We ran r2SCAN on the (001) surface of Al4Sn3Ta3S20 in P1 and found that its surface energy is 0.04 J/m2.
We ran PBEsol on a (0001) slab of Zr$_{12}$Cu$_{5}$N$_{18}$ in P$\bar{6}$2m and found that its surface energy is 0.72 J/m2.
We ran r2SCAN+rVV10 on AgMg3GaTe5 in C2221 and found that its modulus of rigidity is 14 GPa and its Young's modulus is 38 GPa.
We ran r2SCAN+rVV10, against HSE06's band edges on a silicon atom occupying a phosphorus lattice site in wurtzite aluminium phosphide in P6$_{3}$mc and found that its dopant acceptor ionisation energy from the valence-band edge is 0.77 eV and its deepest defect level measured from the nearest band edge is 0.77 eV.